[GGA-PBEsol] wurtzite AlN (P63mc), Ba on Al's site, charge -1 (remark: from a small supercell, whose images affect the defect strongly): on-site force constant of Ba (softest direction) = 15.3 eV/Å², on-site force constant of Ba (intermediate direction) = 15.3 eV/Å², on-site force constant of Ba (stiffest direction) = 17.1 eV/Å²
[GGA-PBEsol] diamond (C), Ba_C center, neutral (remark: from a small supercell, whose images affect the defect strongly): on-site force constant of Ba (softest direction) = 29.1 eV/Å², on-site force constant of Ba (intermediate direction) = 29.1 eV/Å², on-site force constant of Ba (stiffest direction) = 67.2 eV/Å²